Calculated properties

PBEsol predicts that TiFeCoAl (F-43m) (temperature: 300) has a relative contribution of four-phonon processes to the scattering of heat-carrying modes at 300 K, from the Boltzmann transport equation with the PBEsol functional of 6.0 % and a thermal-conductivity-weighted median phonon mean free path Λ50 at 300 K (Boltzmann transport, PBEsol) of 46.6 nm.
PBEsol gives Ga4GeSb2Te (I-42m, tetragonal) (temperature: 300) a relative contribution of four-phonon processes to the scattering of heat-carrying modes at 300 K, from the Boltzmann transport equation with the PBEsol functional of 13.6 % and a thermal-conductivity-weighted median phonon mean free path Λ50 at 300 K (Boltzmann transport, PBEsol) of 175.3 nm.
PBEsol predicts that InHf2N (P63/mmc, hexagonal) (temperature: 300) has a relative contribution of four-phonon processes to the scattering of heat-carrying modes at 300 K, from the Boltzmann transport equation with the PBEsol functional of 14.2 % and a thermal-conductivity-weighted median phonon mean free path Λ50 at 300 K (Boltzmann transport, PBEsol) of 41.6 nm.
PBEsol predicts that GaGe2Sb (I-42d, tetragonal) (temperature: 300) has a relative contribution of four-phonon processes to the scattering of heat-carrying modes at 300 K, from the Boltzmann transport equation with the PBEsol functional of 12.5 % and a thermal-conductivity-weighted median phonon mean free path Λ50 at 300 K (Boltzmann transport, PBEsol) of 218.2 nm.